{"formula": "(311) TiV2O4 surface", "sg": "Fd-3m", "case": "outermost layer 4 O, subsurface Ti, 3 V, Ti, 4 O and V, from the bulk band edges", "xc": "r2SCAN+U", "electron affinity χ [eV]": 2.59}